Computed values

Crystal  Space group  System  Method  Result  experimental value
Au2InSn2Sb  P-4m2  neutral Sb vacancy, 24-atom cell, from the pure elements  PBEsol  E_form 0.32 eV  -
monoclinic GaPN2O  Cm, no. 8  -  MACE-MPA-0 (machine-learned potential)  atomic volume 12.2 Å3/atom  -
monoclinic Mo2WS6  Cm, no. 8  -  PBE+D3(BJ)  ρ 6.080 g/cm³; average nearest-neighbor distance 2.401 Å; lattice parameter along the a axis 5.464 Å; b lattice parameter 9.465 Å; cell parameter along the c axis 6.271 Å; lattice angle β of the conventional cell 106.9 deg  -
rhombohedral ferric oxide  R-3c, no. 167  -  r²SCAN  magnetic moment 1.33 μ_B/atom  Fe2O3 (γ, Fd-3m): saturation moment per atom 0.46 μB (extrapolated to 0 K)
tetragonal Hf2TiC3  I4/mmm, no. 139  (110) facet, 4.5 Å film  PET-MAD-S 1.6 (machine-learned potential)  surface energy σ 1.90 J/m²  -
trigonal PtCu2  P-3m1, no. 164  (11-20) facet, 5.4 Å film  PBE  average nearest-neighbor distance 2.506 Å; film thickness measured between the outermost atomic centers 4.041 Å; separation of the closest pair of atoms 2.460 Å  -
monoclinic TiTaSi4  C2/m, no. 12  (110) facet, 6.9 Å film  WC  electron work function 3.47 eV  -
monoclinic MgCdI4  C2/m, no. 12  sheet, 2 layers  PBE0@PBE  ionization potential (IP) 7.27 eV  -